We ran r2SCAN+SOC on a W_Ta center (15-fold site) in orthorhombic Cr3Ta4 (#65) (1/16 substitution) (remark: doubtful: it includes the strain energy of another functional's geometry) and found that its substitution energy is 0.45 eV.
When a W_Nb center in hexagonal MoNb2Zr3N6 (#187) (1/8 substitution) is calculated with MACE-MPA-0 (machine-learned potential), the substitution energy is 1.99 eV.